Simulation summary

ωB97M-V//ωB97X-D3(BJ) run on gas-phase dissociative electron attachment e⁻ + Si(NH2)(OMe) → Si(NH2) + OCH3⁻ (remark: not checked against measurements) finished: thermodynamic threshold (T = 0 K) = 3.16 eV
PBE0-D3(BJ)//ωB97X-D3(BJ) run on process e⁻ + GeH2(NH2)2 → GeH2(NH2) + NH2⁻ (dissociative attachment, gas phase) (remark: not checked against measurements) finished: thermodynamic threshold (T = 0 K) = 2.91 eV
PBE0-D3(BJ)//ωB97X-D3(BJ) run on gas-phase dissociative ionization e⁻ + TeMe(NCO) → Te(NCO) + CH3⁺ + 2 e⁻ (remark: not checked against measurements) finished: thermodynamic threshold (T = 0 K) = 12.22 eV
B2GP-PLYP-D3(BJ)//ωB97X-D3(BJ) run on gas-phase dissociative ionization e⁻ + GaCl2(StBu) → GaCl(StBu)⁺ + Cl + 2 e⁻ (remark: not checked against measurements) finished: thermodynamic threshold (T = 0 K) = 11.17 eV